DFT results

[MS0] monoclinic ordered CuIn0.75Ga0.25O2 in P2/m, no. 10, Cl substitutional on O (site 3 of 4), site fraction 1/16 (remark: doubtful: it includes the strain energy of another functional's geometry): ΔE_sub = 3.39 eV
[hybrid DFT (HSE06)] orthorhombic ZnNa2Ge2Se6 in Fmmm, no. 69, P substitutional on Se (2-fold site), site fraction 1/24: ΔE_sub = 1.83 eV
[OFR2] tetragonal Sr4PBiO in I4mm, no. 107, Sn substitutional on Bi, site fraction 1/5 (remark: doubtful: it includes the strain energy of another functional's geometry): ΔE_sub = 1.49 eV
[PET-OMAD-S+D3(BJ) (machine-learned potential)] rhombohedral GaIn6N7 in R-3, no. 148, Hg substitutional on In, site fraction 1/12: ΔE_sub = 2.69 eV
[DFT (LDA)] wurtz-stannite Cu2MgSiS4, Ta substitutional on Mg, site fraction 1/4 (remark: doubtful: it includes the strain energy of another functional's geometry): ΔE_sub = 4.09 eV
[hybrid DFT (HSE06)] orthorhombic Ba2SiO4 in Pnma, no. 62, Lu substitutional on Ba (7-fold site), site fraction 1/8 (remark: doubtful: it includes the strain energy of another functional's geometry): ΔE_sub = 2.10 eV
[PET-MAD-S 1.6 (machine-learned potential)] tetragonal GaAgPt2 in P4/mmm, no. 123, Ge substitutional on Ga, site fraction 1/8: ΔE_sub = 1.07 eV
[DFT (r2SCAN)] Nb6MoSn in Pm-3, Pb substituting for Sn, 1 in 4: ΔE_sub = 0.98 eV
[hybrid DFT (HSE06)] hexagonal SnInTi4C2 in P-6m2, no. 187, Al substitutional on In, site fraction 1/4 (remark: doubtful: it includes the strain energy of another functional's geometry): ΔE_sub = -0.03 eV
[r²SCAN+rVV10] CaNbO3 in R3c, Ag substituting for Ca, 1 in 6: ΔE_sub = 4.09 eV
[r²SCAN+rVV10] MoO3-II in P21/m, no. 11, Bi substitutional on Mo, site fraction 1/8: ΔE_sub = 7.63 eV
[MS1] tetragonal Ta4HfC5 in I4/m, no. 87, F substitutional on C (next to 2 Hf and 4 Ta), site fraction 1/15 (remark: doubtful: it includes the strain energy of another functional's geometry): ΔE_sub = -1.44 eV
[OFR2] rhombohedral AlAg2NaF6 in R-3, no. 148, Sr substitutional on Na, site fraction 1/4 (remark: doubtful: it includes the strain energy of another functional's geometry): ΔE_sub = -1.58 eV
[DFT (PBEsol)] orthorhombic GaCaSrSi in Amm2, no. 38, Sc substitutional on Ca, site fraction 1/7 (remark: doubtful: it relaxed to a cell whose proportions differ from the given one's by over 8%): ΔE_sub = 0.22 eV
[MACE-MPA-0 (machine-learned potential)] coesite (SiO2) in C2/c, no. 15, Li substitutional on Si (site 1 of 2), site fraction 1/8: ΔE_sub = 9.56 eV
[rVV10] trigonal W3NbSe6Te2 in P3m1, no. 156, Bi substitutional on Te (site 1 of 2), site fraction 1/6: ΔE_sub = 1.47 eV
[DFT (PBEsol)] FeGe2 in I4/mcm, Mn substituting for Fe, 1 in 8: ΔE_sub = 0.00 eV
[mBEEF] cinnabar-type HgSe, Mo substitutional on Hg, site fraction 1/12 (remark: doubtful: it includes the strain energy of another functional's geometry): ΔE_sub = 1.57 eV
[PET-OMat-S (machine-learned potential)] hexagonal OsSc6Te2 in P-62m, no. 189, P substitutional on Te, site fraction 1/6: ΔE_sub = -0.45 eV
[MACE-MPA-0 (machine-learned potential)] tetragonal ordered ZnGe0.5Si0.5P2 in I-4, no. 82, B substitutional on Si, site fraction 1/4: ΔE_sub = 1.03 eV
[DFT (PBEsol)] hexagonal Ir3Mo in P63/mmc, no. 194, Au substitutional on Ir, site fraction 1/18: ΔE_sub = 1.70 eV
[optPBE-vdW] cubic Au7Pd in Fm-3m, no. 225, Pt substitutional on Pd, site fraction 1/4: ΔE_sub = 0.39 eV
[DFT (r2SCAN)] spinel FeLu2S4, Br substitutional on S, site fraction 1/16 (remark: doubtful: the run may have ended in a false, metastable or unconverged electronic or spin state): ΔE_sub = 0.52 eV
[DFT (r2SCAN)] monoclinic Sn3Cu4AgNi4 in Cm, no. 8, Ga substitutional on Sn (next to 2 Ag, 6 Cu and 4 Ni), site fraction 1/9: ΔE_sub = -0.53 eV
[SevenNet-l3i5 (machine-learned potential)] tetragonal AlMo2W in P42/mmc, no. 131, Mn substitutional on W, site fraction 1/8: ΔE_sub = 0.10 eV
[hybrid DFT (HSE06)] CdAs2 in I4122, W substituting for Cd, 1 in 8 (remark: doubtful: it includes the strain energy of another functional's geometry): ΔE_sub = 3.82 eV
[hybrid DFT (HSE06)] rutile VO2, Mo substitutional on vanadium, site fraction 1/8 (remark: doubtful: the cells may be in different spin or electronic states, so their differences needn't come from the stated change): ΔE_sub = 1.14 eV
[DFT (PBEsol)] hexagonal TiO in P-62m, no. 189, Lu substitutional on Ti (3-fold site), site fraction 1/18: ΔE_sub = 0.28 eV
[SevenNet-l3i5 (machine-learned potential)] trigonal Zn2Cu2Sr3Sb4 in P-3m1, no. 164, Hg substitutional on Zn, site fraction 1/6: ΔE_sub = 0.34 eV
[PET-OMat-S (machine-learned potential)] trigonal NiRuSi in P3m1, no. 156, Zn substitutional on Ni (next to 3 Ni, 6 Ru and 5 Si), site fraction 1/12: ΔE_sub = 1.12 eV
[r²SCAN+rVV10] CuZn2AlTe4 in I-42m, Sn substituting for Al, 1 in 5: ΔE_sub = 1.71 eV
[DFT (PBEsol)] trigonal Zn2AgAu2Ca in P-3m1, no. 164, Ga substitutional on Zn, site fraction 1/12: ΔE_sub = -0.32 eV